Calculated properties

When the (10-11) surface of V7Fe6 (R-3m) (11.9 Å film) is calculated with r²SCAN (remark: doubtful), the magnetic moment is 1.00 μB per atom. We ran r2SCAN+rVV10 on CoMn2S5O (Cm, no. 8) and found that its magnetic moment is 0.59 μB per atom. We ran HSE on a (010) slab of HNiOCl (R3m, no. 160) (8.1 Å film) and found that its magnetic moment is 0.50 μB per atom. When a (100) slab of manganese gallium boride (MnGaB) (Cmmm, no. 65) (8.4 Å film) is calculated with r²SCAN, the magnetic moment is 0.72 μB per atom. When a (010) slab of intermetallic Ni3Cu (C2/m, no. 12) (7.4 Å film) is calculated with GGA-PBEsol, the magnetic moment is 0.44 μB per atom. We ran GGA-PBEsol on a (100) slab of intermetallic FePd2Ni5 (I4/mmm, no. 139) (7.3 Å film) and found that its magnetic moment is 0.87 μB per atom. When intermetallic NiCo (P2/m, no. 10) is calculated with HSE, the magnetic moment is 1.39 μB per atom. As measured, Co0.5Ni0.5 (alloy, fcc, Fm-3m) has a saturation moment per atom of 1.173 μB (298 K). We ran vdW-DF2 on MgMnNi2N (P4/mmm) and found that its magnetic moment is 0.39 μB per atom. When a (11-20) slab of lanthanum chromium arsenide (LaCrAs2) (R-3m, no. 166) (6.0 Å film) is calculated with HSEsol, the magnetic moment is 0.78 μB per atom. When the (11-20) surface of IrCo3Ni (R3m) (3.8 Å film) is calculated with LDA, the magnetic moment is 1.19 μB per atom. When a (001) slab of intermetallic Fe2Pt2PdNi2 (C2/m, no. 12) (11.7 Å film) is calculated with rMS-RPBEl, the magnetic moment is 1.31 μB per atom. We ran LDA (VWN) on Pt4NiGa (Cmmm) and found that its magnetic moment is 0.03 μB per atom. We ran PBEsol+U on strontium uranium nickel oxide (Sr2UNiO6) (Fm-3m, no. 225) and found that its magnetic moment is 0.20 μB per atom. We ran LDA on Cr3Pt2Au3 (Cmmm) (remark: not the ground state) and found that its magnetic moment is 1.41 μB per atom. We ran GGA-PBEsol on a (100) slab of MnBaPF (P4/nmm, no. 129) (3.9 Å film) and found that its magnetic moment is 0.72 μB per atom. When a (10-11) slab of intermetallic Co2PtNi2 (R-3m, no. 166) (4.4 Å film) is calculated with r2SCAN+rVV10, the magnetic moment is 1.23 μB per atom.